DFT results

According to mBEEF, pyrite-type PbO2 [Pa-3] (under biaxial strain of +1% in the (001) plane) has an energy difference ΔE with respect to the unstrained lattice of 1.246 meV per atom and a mean biaxial stress (tension positive) of 1.763 GPa.
At the HSE03+SOC level, BeCu3S4 [P-43m] shows a ν_VRH of 0.332, an isotropic aggregate VP of 5.647 km/s, a polycrystalline transverse sound velocity of 2.835 km/s and a Debye temperature derived from elastic moduli of 370.4 K.
According to optPBE-vdW, C11H20N2S3 [P1] (remark: doubtful: it includes the strain energy of another functional's geometry) has a formation energy from the elements of -0.12 eV atom⁻¹.
At the HSE06 level, HfAuGa [P-62m] shows a cell volume per atom of 18.2 Å³ per atom.